[DFT-r2SCAN] Ca2RhNiZn (Imm2, #44), external pressure of 3 GPa: density of states within about 0.2 eV of the Fermi level = 0.406 states/eV per atom